Computed values

amorphous SiO2 with 4.1 OH/nm², reaction O-H* + MoO2Cl2 → O-MoO2Cl* + HCl at a full inhibitor layer of tris(dimethylamino)(methyl)silane (bound by SiMe(NMe2)3 + H* → SiC5H15N2* + C2H7N; 1.4 per nm²), surface cell area 1.45 nm², p = 10 Pa
functional: transition-state theory on HSE06-D3(BJ)//r2SCAN+rVV10
remark: not checked against measurements; one patch of a glass that a learned potential made; the slab has a lower form; with estimated vibrations
log10 of the net rate per site in s⁻¹ at 250 °C, for this reaction in the absence of competing ones: -1.0
log10 of the net rate per site in s⁻¹ at 400 °C, for this reaction in the absence of competing ones: -1.1
log10 of the net rate per site in s⁻¹ at 550 °C, for this reaction in the absence of competing ones: -1.1